Calculated properties

CdS (F-43m), slip by 1/6[11-2] on (111), in the glide set, beside an intrinsic fault, as in twinning; PBEsol on r2SCAN geometries (remark: not checked against measurements); unstable stacking energy measured from the perfect lattice, with relaxation only perpendicular to the slip plane: 629 mJ/m²; generalized stacking fault energy (GSFE) at the end of the slip path, referenced to the perfect crystal, relaxed only normal to the fault plane: -4.6 mJ/m²
GaN (P6_3mc), shear displacement of 1/3[-12-10] across the (10-10) slip plane, cut at d = 1.83 Å, in-plane biaxial strain ε∥ = −2% (tension positive); HSE06 on r2SCAN geometries (remark: not checked against measurements); unstable stacking-fault energy, relaxed only along the normal: 2416 mJ/m²
GaAs (F-43m), shear displacement of 1/2[1-10] across the (111) slip plane, shuffle-type slip, 10×10²⁰ h⁺/cm³ of free carriers; PBEsol on r2SCAN geometries (remark: not checked against measurements); unstable stacking-fault energy, relaxed only along the normal: 1110 mJ/m²
Cu (Fm-3m), shear displacement of 1/6[11-2] across the (111) slip plane, ε∥ = +2% (biaxial, in-plane, tension positive); LDA on r2SCAN geometries (remark: not checked against measurements); unstable stacking-fault energy, relaxed only along the normal: 225 mJ/m²; GSFE at full slip (normal relaxation only): 59.8 mJ/m²
InSb (F-43m), shear displacement of 1/6[11-2] across the (111) slip plane, glide set, on the plane adjacent to a pre-existing intrinsic stacking fault, as in twinning; HSE06 on r2SCAN geometries (remark: not checked against measurements; the cell has little or no gap); unstable stacking energy measured from the perfect lattice, with relaxation only perpendicular to the slip plane: 943 mJ/m²; generalized stacking fault energy (GSFE) at the end of the slip path, referenced to the perfect crystal, relaxed only normal to the fault plane: 34.7 mJ/m²
HfSi2 (Cmcm), [10-1](010) slip, glide-plane interlayer distance 1.55 Å, c the shortest and b the longest cell axis; RPBE on r2SCAN geometries (remark: not checked against measurements); unstable stacking-fault energy, relaxed only along the normal: 1306 mJ/m²
Re (P63/mmc), slip by 1/3[-1-123] on (11-22); r2SCAN (remark: not checked against measurements); γus (normal and lateral relaxation): 2139 mJ/m²; fractional slip displacement at the energy maximum, with lateral as well as normal relaxation: 0.73
MoSi2 (I4/mmm), [100](011) slip, 1.00 Å between the planes across the cut, 3% out-of-plane tensile strain, constant-stress enthalpy including the work term of the normal load; r2SCAN (remark: not checked against measurements); unstable stacking-fault energy, relaxed only along the normal: 1532 mJ/m²; position of the unstable stacking fault as a fraction of the slip vector (normal relaxation only): 0.5; maximum restoring stress, relaxation along the plane normal only: 18.23 GPa
InAs (F-43m), slip by 1/2[1-10] on (111), in the shuffle set, with 10×10²⁰ free electrons per cm³; PBEsol on r2SCAN geometries (remark: not checked against measurements); γus (normal and lateral relaxation): 460 mJ/m²
Ag (Fm-3m), shear displacement of 1/2[110] across the (001) slip plane; RPBE on r2SCAN geometries (remark: not checked against measurements); unstable stacking-fault energy, relaxed only along the normal: 359 mJ/m²
SiC (F-43m), shear displacement of 1/2[1-10] across the (111) slip plane, shuffle-type slip, 10×10²⁰ h⁺/cm³ of free carriers; r2SCAN (remark: not checked against measurements); γus (normal and lateral relaxation): 3723 mJ/m²; fractional slip displacement at the energy maximum, with lateral as well as normal relaxation: 0.5
Ge (Fd-3m), shear displacement of 1/6[11-2] across the (111) slip plane, glide set, p-type, free carriers 10×10²⁰ /cm³; PBEsol on r2SCAN geometries (remark: not checked against measurements); unstable stacking-fault energy, relaxed only along the normal: 1315 mJ/m²; GSFE at full slip (normal relaxation only): 64.6 mJ/m²
IrAl (Pm-3m), [001](110) slip, stretched by 3% perpendicular to the plane, with the work term for that constant stress included; r2SCAN (remark: not checked against measurements); unstable stacking-fault energy, relaxed only along the normal: 1342 mJ/m²; position of the unstable stacking fault as a fraction of the slip vector (normal relaxation only): 0.5; maximum restoring stress, relaxation along the plane normal only: 17.05 GPa
PtSi (Pnma), [001](010) slip, spacing of the two atomic layers either side of the cut: 1.80 Å, lattice constants in the order b < a < c; PBEsol on r2SCAN geometries (remark: not checked against measurements); unstable stacking-fault energy, relaxed only along the normal: 1631 mJ/m²
BP (F-43m), slip by 1/2[1-10] on (111), in the shuffle set; HSE06 on r2SCAN geometries (remark: not checked against measurements); γus (normal and lateral relaxation): 3756 mJ/m²
GaSb (F-43m), slip by 1/6[11-2] on (111), in the glide set, under 3% tensile strain along the plane's normal, counting the work against that constant stress; LDA on r2SCAN geometries (remark: not checked against measurements); unstable stacking-fault energy, relaxed only along the normal: 985 mJ/m²; GSFE at full slip (normal relaxation only): 48.0 mJ/m²